First-principles data

Ni5Ge3 in C2/c, No. 15, wavelength: 250, thickness: 10 / PBEsol, from the optical spectrum / ω_p,intra 3.50 eV
tribarium silicate (Ba3SiO5) in I4/mcm, No. 140 / HSE06, of the electrons alone, at long wavelengths / optical birefringence 0.008 / refractive index 1.839
BaAu4Al4 in I4/m, No. 87 / r2SCAN / mean atomic volume 21 A^3/atom
Li3Co2GaO6 in C2/m / r2SCAN+U / formation energy -1.9 eV atom⁻¹